DFT results

Q: What does PBE give for Cs3 K1 S4 Si1 (R3m)?
A: The D_calc is 3.02 g/cm^3, the decomposition energy (negative if stable) is 33 meV atom⁻¹ and the crystal binding energy relative to isolated atoms is 3.30 eV/atom.

Q: What does r²SCAN+rVV10 give for Ca1 Cl6 Sn2 (Amm2)?
A: The D_calc is 3.62 g/cm^3, the decomposition energy (negative if stable) is 13 meV atom⁻¹ and the crystal binding energy relative to isolated atoms is 3.63 eV/atom.

Task: estimate the r²SCAN+rVV10 result for Li4Ag2Ga (C2).
Answer: D_calc 4.40 g/cm^3, crystal binding energy relative to isolated atoms 2.40 eV/atom and DOS at EF 0.31 per eV per atom

Task: estimate the vdW-DF-cx result for In1 Se2 Sn1 (R3m).
Answer: D_calc 5.63 g/cm^3, decomposition energy (negative if stable) 72 meV atom⁻¹ and DOS at EF 0.07 per eV per atom

Q: What does r²SCAN+rVV10 give for ReTe₂ (rhenium ditelluride) (P-1)?
A: The D_calc is 9.47 g/cm^3 and the crystal binding energy relative to isolated atoms is 4.44 eV/atom.
In the lab, ReTe2 (orthorhombic, Pbca) shows a density of 9.712 g/cm³ (X-ray density).

Q: What does r²SCAN+U give for Na5Co2F12 (P1)?
A: The D_calc is 3.18 g/cm^3 and the decomposition energy (negative if stable) is 15 meV atom⁻¹.

Q: What does r²SCAN+U give for FeRe₂O₈ (iron(II) perrhenate) (P2₁)?
A: The D_calc is 4.91 g/cm^3 and the decomposition energy (negative if stable) is 11 meV atom⁻¹.

Task: estimate the r²SCAN result for Bi5 O12 Tl2 (P-1).
Answer: D_calc 9.60 g/cm^3, decomposition energy (negative if stable) 47 meV atom⁻¹, crystal binding energy relative to isolated atoms 3.64 eV/atom and DOS at EF 0.12 per eV per atom

Q: What does PBE give for chalcopyrite CuBS₂?
A: The D_calc is 4.02 g/cm^3, the decomposition energy (negative if stable) is -25 meV atom⁻¹ and the crystal binding energy relative to isolated atoms is 4.32 eV/atom.

Q: What does PBE give for BaZrF6 (R-3)?
A: The D_calc is 4.43 g/cm^3, the decomposition energy (negative if stable) is 26 meV atom⁻¹ and the crystal binding energy relative to isolated atoms is 5.70 eV/atom.

Task: estimate the r²SCAN result for Hf5BeGe3 (P63/mcm).
Answer: D_calc 11.77 g/cm^3, crystal binding energy relative to isolated atoms 5.88 eV/atom and DOS at EF 0.591 per eV per atom

Q: What does r²SCAN+rVV10 give for Ca1 Na2 Se2 (P-3m1)?
A: The D_calc is 3.21 g/cm^3, the decomposition energy (negative if stable) is 48 meV atom⁻¹ and the crystal binding energy relative to isolated atoms is 3.61 eV/atom.

Q: What does PBE give for Ge1 Hf1 S1 (P4/nmm)?
A: The D_calc is 8.90 g/cm^3, the decomposition energy (negative if stable) is -26 meV atom⁻¹, the crystal binding energy relative to isolated atoms is 5.45 eV/atom and the DOS at EF is 0.16 per eV per atom.
In experiments on Ge1 Hf1 S1 (P4/nmm), the density is 9.09 g/cm³ (tetragonal, X-ray density).

Q: What does r²SCAN+rVV10 give for ordered Ta₀.₅Nb₀.₅Se₂ (P-6m2)?
A: The D_calc is 7.32 g/cm^3, the decomposition energy (negative if stable) is 0 meV atom⁻¹, the crystal binding energy relative to isolated atoms is 5.29 eV/atom and the DOS at EF is 0.37 per eV per atom.

Q: What does PBE give for La1 Pt1 Te1 (Pnma)?
A: The D_calc is 8.74 g/cm^3, the decomposition energy (negative if stable) is 248 meV atom⁻¹, the crystal binding energy relative to isolated atoms is 5.13 eV/atom and the DOS at EF is 0.10 per eV per atom.

Task: estimate the r²SCAN result for As1 Ca1 (P-62m).
Answer: D_calc 3.62 g/cm^3, decomposition energy (negative if stable) -43 meV atom⁻¹ and crystal binding energy relative to isolated atoms 3.76 eV/atom